Computed values

Compound; Space group; System; Theory; Remark; Maximum zone-center phonon frequency (no LO-TO splitting) [1/cm]
NbAu4; I4/m, no. 87; -2.4% strain applied along the [001] axis; PET-OMat-S (machine-learned potential); without LO-TO splitting; 154
Sc2YAl2N5; R3m, no. 160; -; HSE06 hybrid DFT; without LO-TO splitting; 737
ordered Cs0.5RbK0.5S; P-4m2, no. 115; +2.4% strain applied along the [100] axis; r2SCAN meta-GGA; without LO-TO splitting; 178
MnNi7; Fm-3m; -; SevenNet-l3i5 (machine-learned potential); without LO-TO splitting; 307